First-principles data

rev-vdW-DF2 gives the band of the Ru-Ti stretch of Ti bonded to three Cl and Ru (mixed with the Ti-Cl stretch of Cl bonded to two Ru and Ti; one mode per cell) at the reacting site after the step TiCl4 → TiCl3* + Cl* on bare Ru(0001) (1.0 nm² cell) (remark: not checked against measurements; the product may have lower forms) an infrared intensity (per cell, field normal to the surface) of 0.9 km/mol.

DFT-PBEsol predicts that the band of the skeletal bend at C bonded to three C and Ru (mixed with the rock of CH3 bonded to C; the highest in wavenumber of 3 such; one mode per cell) at the reacting site after the step Ru(dmbd)(CO)3 → Ru(dmbd)(CO)2* + CO* (dmbd = 2,3-dimethylbutadiene) on clean W(110) (1.1 nm² surface cell) (remark: not checked against measurements; the product may have lower forms) has an infrared intensity (per cell, field normal to the surface) of 0.0 km/mol.

r2SCAN+rVV10 predicts that the band of the wag of CH2 bonded to two C (mixed with the bend of CH bonded to two C and Ru; C-C stretch of CH bonded to two C and Ru; one mode per cell) at the reacting site after the step O-H* + Ru(EtCp)(dmpd) → O-Ru(EtCp)* + Hdmpd (dmpd = 2,4-dimethylpentadienyl) on hydroxylated (-111) face of monoclinic-phase HfO2 with singly coordinated OH at 2.3 nm⁻² and bridging OH at 2.3 nm⁻² (1.3 nm² surface cell) (remark: not checked against measurements; the product may have lower forms) has an infrared intensity (per cell, field normal to the surface) of 2.8 km/mol.

DFT-PBEsol gives the band of the Si-O stretch of OH bonded to Si (mixed with the motion of the slab's own bonds; the lower in wavenumber of 2 such; 4 modes per cell) at the reacting site before the step O-H* + SiMe3(OEt) → O-SiMe2(OEt)* + CH4 on amorphous SiO2 with a surface OH density of 4.1 nm⁻² (1.5 nm² surface cell) (remark: not checked against measurements; one small patch, and a learned potential made the glass) an infrared intensity (per cell, field normal to the surface) of 230 km/mol.

DFT-PBEsol gives the band of the torsion of CH3 bonded to Si (mixed with the skeletal bend at OH bonded to two Al; skeletal bend at Al bonded to six O; 4 modes per cell) at the reacting site before the step O-SiMe3* + AlMe3 → O-AlMe2* + SiMe4 (earlier: SiMe3(NMe2) binds at O-H and loses NMe2 as HNMe2) on hydroxylated α-Al2O3(0001) surface with 15.3 bridging OH groups per nm² (1.4 nm² surface cell) (remark: not checked against measurements; less sure, as it couples to atoms that were held) an infrared intensity (per cell, field normal to the surface) of 5.4 km/mol.

DFT-PBEsol predicts that the band of the Si-N stretch of NH2 bonded to Si (3 modes per cell) at the reacting site before the step N-H* + SiPh(OMe)3 → N-SiPh(OMe)2* + MeOH on β-Si3N4(0001) functionalized with NH2 at 6.0/nm² and NH at 6.0/nm² (1.5 nm² surface cell) (remark: not checked against measurements) has an infrared intensity (per cell, field normal to the surface) of 54 km/mol.

rev-vdW-DF2 predicts that the band of the skeletal bend at C bonded to Co, Ir and O (mixed with the symmetric Co-C stretch of CH bonded to two C and Co; skeletal bend at Ir bonded to C, Co and 9 Ir; the 3rd highest in wavenumber of 3 such; one mode per cell) at the reacting site after the step CoCp(CO)2 → Co(C5H5)(CO)* + CO* on clean Ir(111) (1.0 nm² surface cell) (remark: not checked against measurements; the product may have lower forms) has an infrared intensity (per cell, field normal to the surface) of 0.3 km/mol.

DFT-PBEsol predicts that the band of the skeletal bend at N bonded to two C and Hf (mixed with the torsion of CH3 bonded to C; skeletal bend at Hf bonded to Ge and three N; the lower in wavenumber of 2 such; one mode per cell) at the reacting site after the step Ge-H* + Hf(NEtMe)4 → Ge-Hf(NEtMe)3* + HNEtMe on 2×1-reconstructed (100) face of germanium with one hydrogen atom chemisorbed on every dimer atom (1.3 nm² surface cell) (remark: not checked against measurements; the product may have lower forms) has an infrared intensity (per cell, field normal to the surface) of 0.0 km/mol.

r2SCAN+rVV10 gives the band of the antisymmetric Mo-C stretch of C bonded to three Mo, O and W (the 2nd highest in wavenumber of 3 such; one mode per cell) at the reacting site after the step W(CO)6 → W(CO)5* + CO* on clean Mo(110) (1.1 nm² surface cell) (remark: not checked against measurements; the product may have lower forms) an infrared intensity (per cell, field normal to the surface) of 0.6 km/mol.

rev-vdW-DF2 predicts that the band of the C-B stretch of BH2 bonded to C and Si (mixed with the Si-C stretch of C bonded to B and three Si; one mode per cell) at the reacting site after the step BH3(g) → BH2* + H* (at the two atoms of one dimer (bare Si and bare C)) on bare Si(001)-2×1 (2.4 nm² surface cell) (remark: not checked against measurements; the product may have lower forms) has an infrared intensity (per cell, field normal to the surface) of 10 km/mol.

rev-vdW-DF2 gives the band of the antisymmetric C-H stretch of CH3 bonded to Si (4 modes per cell) at the reacting site after the step SiMe3* → SiMe2* + Me* (earlier: SiMe3(NMe2) dissociates at its bond to NMe2) on clean Al(111) (1.1 nm² surface cell) (remark: not checked against measurements; the product may have lower forms) an infrared intensity (per cell, field normal to the surface) of 6.7 km/mol.

DFT-PBEsol gives the band of the bend of OH bonded to Si (mixed with the Si-O stretch of OH bonded to Si; motion of the slab's own bonds; one mode per cell) at the reacting site after the step O-H* + Hf(NMe2)4 → O-Hf(NMe2)3* + HNMe2 on Si0.5Ge0.5(100) in which the dimer Si carries OH and the dimer Ge carries H, alternating sides along the row (1.2 nm² surface cell) (remark: not checked against measurements; one random arrangement of the alloy; the product may have lower forms) an infrared intensity (per cell, field normal to the surface) of 0.1 km/mol.

r2SCAN+rVV10 gives the band of the rock of NH2 bonded to Al (mixed with the wag of NH2 bonded to Al; the lower in wavenumber of 2 such; one mode per cell) at the reacting site after the step N-H* + Hf(NMe2)4 → N-Hf(NMe2)3* + HNMe2 on AlN(10-10), with one NH2 on each top Al and one H on each top N (0.9 nm² cell) (remark: not checked against measurements; noisy force constants; the product may have lower forms; less sure, as it couples to atoms that were held) an infrared intensity (per cell, field normal to the surface) of 1.2 km/mol.

DFT-PBEsol predicts that the band of the symmetric C-H stretch of CH3 bonded to Sn (2 modes per cell) at the reacting site after the step O-SnMe3* + H2O → O-SnMe2(OH)* + CH4 (earlier: SnMe4 binds at O-H and loses Me as CH4) on amorphous InGaZnO4 with a surface OH density of 6.9 nm⁻² (1.2 nm² surface cell) (remark: not checked against measurements; one small patch, and a learned potential made the glass; another conformer than in r2SCAN+rVV10; the product may have lower forms; rough, from few k-points) has an infrared intensity (per cell, summed over both in-plane directions) of 94 km/mol.

rev-vdW-DF2 gives the band of the torsion of OH bonded to Ga (mixed with the skeletal bend at Mo bonded to Cl and three O; the 3rd highest in wavenumber of 3 such; one mode per cell) at the reacting site after the step O-H* + MoO2Cl2 → O-MoO2Cl* + HCl on OH/H-terminated GaAs(110) (one OH on each surface Ga, one H on each surface As) (1.4 nm² surface cell) (remark: not checked against measurements; the product may have lower forms; less sure, as it couples to atoms that were held) an infrared intensity (per cell, field normal to the surface) of 0.2 km/mol.

DFT-PBEsol gives the band of the torsion of OH bonded to Ga (mixed with the Ga-O stretch of OH bonded to Ga; the highest in wavenumber of 4 such; one mode per cell) on GaN(0001) with three OH and one H2O per four surface Ga atoms (one adsorbate on each) (1.0 nm² surface cell) (remark: not checked against measurements; the slab has an unscreened polarization field; another conformer than in r2SCAN+rVV10; rough, from few k-points) an infrared intensity (per cell, summed over both in-plane directions) of 31 km/mol.